Simulation summary

Q: What does r2SCAN give for hexagonal Sn3Rh2Hf3 (space group P-62m, no. 189)?
A: The interband imaginary permittivity ε″ at 3 eV is 20 and the interband imaginary permittivity ε″ at 5 eV is 11.

Q: What does r2SCAN give for hexagonal PtGe (space group P63/mmc, no. 194)?
A: The interband imaginary permittivity ε″ at 3 eV is 8.5 and the interband imaginary permittivity ε″ at 5 eV is 9.3.

Task: estimate the r2SCAN result for Sr2Pd4GaSn3 (space group P-4m2).
Answer: interband imaginary permittivity ε″ at 0.5 eV 75, interband imaginary permittivity ε″ at 0.75 eV 50, interband imaginary permittivity ε″ at 1 eV 31, interband imaginary permittivity ε″ at 1.25 eV 21, interband imaginary permittivity ε″ at 1.5 eV 18 and interband imaginary permittivity ε″ at 2 eV 8.2

Task: estimate the r2SCAN result for ScFeSi (space group I4/mmm).
Answer: interband imaginary permittivity ε″ at 0.5 eV 57, interband imaginary permittivity ε″ at 0.75 eV 37, interband imaginary permittivity ε″ at 1 eV 28, interband imaginary permittivity ε″ at 1.25 eV 27, interband imaginary permittivity ε″ at 1.5 eV 23 and interband imaginary permittivity ε″ at 2 eV 15

Task: estimate the r2SCAN result for D011 Al3Ni.
Answer: interband imaginary permittivity ε″ at 3 eV 24 and interband imaginary permittivity ε″ at 5 eV 7.9

Task: estimate the r2SCAN+U result for cubic Sc2Fe2O7 (space group Fd-3m, no. 227).
Answer: interband imaginary permittivity ε″ at 3 eV 3.8 and interband imaginary permittivity ε″ at 5 eV 4.1

Q: What does r2SCAN give for orthorhombic Al8Au5La2Si2 (space group Cmmm, no. 65)?
A: The interband imaginary permittivity ε″ at 3 eV is 13 and the interband imaginary permittivity ε″ at 5 eV is 7.1.

Q: What does r2SCAN give for tetragonal Zn2Ni3Mn (space group P4/mmm, no. 123)?
A: The interband imaginary permittivity ε″ at 3 eV is 9.6 and the interband imaginary permittivity ε″ at 5 eV is 7.4.

Task: estimate the r2SCAN result for Nb5AlP2 (space group I4/mcm).
Answer: interband imaginary permittivity ε″ at 3 eV 15 and interband imaginary permittivity ε″ at 5 eV 11

Task: estimate the r2SCAN result for tetragonal VZrSi (space group I4/mmm, no. 139).
Answer: interband imaginary permittivity ε″ at 0.5 eV 45, interband imaginary permittivity ε″ at 0.75 eV 34, interband imaginary permittivity ε″ at 1 eV 32, interband imaginary permittivity ε″ at 1.25 eV 30, interband imaginary permittivity ε″ at 1.5 eV 29 and interband imaginary permittivity ε″ at 2 eV 22

Task: estimate the r2SCAN result for monoclinic In2Au8Ca (space group C2/m, no. 12).
Answer: interband imaginary permittivity ε″ at 3 eV 5.5 and interband imaginary permittivity ε″ at 5 eV 4.7

Q: What does r2SCAN+rVV10 give for hexagonal Ta3BaSe6 (space group P63/mcm, no. 193)?
A: The interband imaginary permittivity ε″ at 0.5 eV is 0.15, the interband imaginary permittivity ε″ at 0.75 eV is 0.00, the interband imaginary permittivity ε″ at 1 eV is 0.00, the interband imaginary permittivity ε″ at 1.25 eV is 0.00, the interband imaginary permittivity ε″ at 1.5 eV is 0.07 and the interband imaginary permittivity ε″ at 2 eV is 3.8.

Q: What does r2SCAN give for orthorhombic ZnCu3Ti (space group Cmcm, no. 63)?
A: The interband imaginary permittivity ε″ at 3 eV is 14 and the interband imaginary permittivity ε″ at 5 eV is 7.6.

Task: estimate the r2SCAN+rVV10 result for monoclinic Ga2Ba2As2P (space group C2/m, no. 12).
Answer: interband imaginary permittivity ε″ at 0.5 eV 1.9, interband imaginary permittivity ε″ at 0.75 eV 5.8, interband imaginary permittivity ε″ at 1 eV 3.5, interband imaginary permittivity ε″ at 1.25 eV 3.4, interband imaginary permittivity ε″ at 1.5 eV 8.6 and interband imaginary permittivity ε″ at 2 eV 10

Q: What does r2SCAN give for Zr6RuIn2 (space group P-62m)?
A: The interband imaginary permittivity ε″ at 3 eV is 15 and the interband imaginary permittivity ε″ at 5 eV is 9.1.

Task: estimate the r2SCAN result for orthorhombic Ru2GeAs (space group Pmc21, no. 26).
Answer: interband imaginary permittivity ε″ at 0.5 eV 10, interband imaginary permittivity ε″ at 0.75 eV 17, interband imaginary permittivity ε″ at 1 eV 18, interband imaginary permittivity ε″ at 1.25 eV 17, interband imaginary permittivity ε″ at 1.5 eV 16 and interband imaginary permittivity ε″ at 2 eV 20